When Sc2Zr2FeRuCo2 (No. 107) ((001) plane strained biaxially by +2.4%) is calculated with hybrid DFT (HSE06), the density of states within about 0.2 eV of the Fermi level is 0.274 states/eV per atom, the energy relative to the unstrained cell is 19.72 meV/atom and the mean in-plane stress, positive in tension is 8.095 GPa.
When Ti3Mo3RhCu (R3) is calculated with hybrid DFT (HSE06), the density of states within about 0.2 eV of the Fermi level is 0.550 states/eV per atom.
When HfTi2Zn (P4/mmm) is calculated with DFT (r2SCAN), the density of states within about 0.2 eV of the Fermi level is 1.044 states/eV per atom, the mean Fermi velocity is 2.497 10⁵ m/s, the Drude plasma energy (mean over directions) is 3.777 eV, the Drude plasma energy (in the basal plane) is 4.216 eV, the Drude plasma energy (along c) is 2.695 eV and the resistivity times mean free path, ρλ (mean over directions) is 10.88 10⁻¹⁶ Ω m².
When ZrTiCu (No. 129) is calculated with hybrid DFT (HSE06), the density of states within about 0.2 eV of the Fermi level is 0.435 states/eV per atom, the shear modulus (Hill average) is 54.09 GPa, the Young's modulus (Hill average) is 140.8 GPa, the elastic constant C11 is 187.6 GPa, the elastic constant C12 is 68.64 GPa and the elastic constant C13 is 95.15 GPa.
We ran DFT-PBEsol on TaZnGaAl (No. 119) and found that its density of states within about 0.2 eV of the Fermi level is 0.339 states/eV per atom, its mean Fermi velocity is 5.512 10⁵ m/s, its shear modulus (Hill average) is 89.59 GPa, its Young's modulus (Hill average) is 220.9 GPa, its elastic constant C11 is 226.0 GPa and its elastic constant C12 is 128.3 GPa.
When Ta2Se (No. 129) (ε = +2.4% along [100], all other strain components zero) is calculated with HSE06+D3(BJ), the density of states within about 0.2 eV of the Fermi level is 0.409 states/eV per atom, the energy relative to the unstrained cell is 9.156 meV/atom and the uniaxial stress, positive in tension is 6.783 GPa.
We ran DFT (LDA) on ordered AgSi0.5Sn0.5 (No. 123) (lattice parameters set to Ag2GaSn values) and found that its density of states within about 0.2 eV of the Fermi level is 0.354 states/eV per atom.
We ran DFT (r2SCAN) on SrRuRhAs2 (I-4m2) and found that its density of states within about 0.2 eV of the Fermi level is 0.344 states/eV per atom, its Drude plasma energy (mean over directions) is 3.400 eV, its Drude plasma energy (in the basal plane) is 3.804 eV, its Drude plasma energy (along c) is 2.397 eV, its resistivity times mean free path, ρλ (mean over directions) is 22.65 10⁻¹⁶ Ω m² and its resistivity times mean free path, ρλ (in the basal plane) is 19.15 10⁻¹⁶ Ω m².
We ran r2SCAN+SOC on CuGaW2O6 (No. 146) ((0001) plane strained biaxially by +1.6%) and found that its density of states within about 0.2 eV of the Fermi level is 0.541 states/eV per atom, its energy relative to the unstrained cell is 4.910 meV/atom and its mean in-plane stress, positive in tension is 4.419 GPa.
When Zr3PdCu2Al3 (No. 189) is calculated with DFT-PBEsol, the density of states within about 0.2 eV of the Fermi level is 0.500 states/eV per atom, the shear modulus (Hill average) is 73.33 GPa, the Young's modulus (Hill average) is 186.9 GPa, the elastic constant C11 is 220.2 GPa, the elastic constant C12 is 83.93 GPa and the elastic constant C13 is 107.9 GPa.
When MgScCu2 (Fm-3m) is calculated with r2SCAN-L, the density of states within about 0.2 eV of the Fermi level is 0.666 states/eV per atom and the mean Fermi velocity is 5.041 10⁵ m/s.
When Ni2In (No. 227) (lattice parameters set to Cu2In values) is calculated with DFT (LDA), the density of states within about 0.2 eV of the Fermi level is 1.343 states/eV per atom and the largest spin moment on one atom is 0.000 μB.